First-principles data

PBEsol predicts that a neutral Vac_Pd center in V3Mo2Pd (space group P4/mmm, #123) (24 atoms/cell) has a density of states N(E) averaged over approximately EF ± 0.4 eV of 0.977 states/eV per atom. PET-OMAD-S (machine-learned potential) predicts that VGa2Al8 (space group P-1, #2) (remark: without LO-TO splitting) has a top zone-centre optical mode of 355 1/cm. r2SCAN+rVV10 predicts that a Co_Ta center in Zn3Ta2O8 (space group C2/c, #15) (1-in-4 replacement) has a total magnetic moment per cell of 2 μB and a largest atomic spin magnetic moment of 1.223 μB. PET-OMat-S (machine-learned potential) predicts that a neutral Co interstitial in SrCo2GeP (space group I4mm) (25-atom cell, from the pure elements) has an E_form of 1.5 eV. PBEsol+DMFT gives MgY2MnB (space group P4/mmm, #123) a calculated Eg of 0.0 eV. LDA gives a C_Se center (3-fold site) in paraguanajuatite (bismuth selenide) (8.33% C substitution) (remark: doubtful: the moment doesn't fit the electron count, so bands are partly filled on this k-mesh) a total magnetic moment per cell of 1.22 μB and a largest atomic spin magnetic moment of 0.345 μB. PBEsol gives Rb2PdH2 (space group I4/mmm, #139) a directional harmonic mean hole mass ⟨1/mh*⟩⁻¹ of 1.918 mₑ, a polycrystalline shear modulus in the Voigt-Reuss-Hill approximation of 8.28 GPa, a VRH-averaged elastic modulus E of 21.24 GPa, a single-crystal elastic constant C11 of 29.30 GPa and a single-crystal elastic constant C12 of 13.77 GPa. HSE06 gives the ordered CdSn0.5Ge0.5P2 (100) surface (space group I-4, #82) (8.7 Å slab) an electron affinity χ of 3.9 eV. HSE06 predicts that a Sn_Al center (site 3 of 3) in BaSc4Al5 (space group P4/mmm, #123) (1-in-20 replacement) has an energy of substitution of 0.1 eV. LDA predicts that a neutral V_Pt center in RhPtGe (space group F-43m, #216) (24-atom supercell, referenced to the pure elements) (remark: doubtful: it includes the strain energy of another functional's geometry) has an E_form of 1.8 eV. r2SCAN-L gives Mg substituting for Ag in La2RuAgC (space group P4/mmm) (1 in 6) (remark: doubtful: it includes the strain energy of another functional's geometry) an energy of substitution of 0.4 eV. SOGGA gives a neutral Sn_Au center (4-fold site) in BaAu2AlSn (space group P4/nmm, #129) (30-atom supercell, referenced to the pure elements) (remark: doubtful: it includes the strain energy of another functional's geometry) an E_form of 0.1 eV.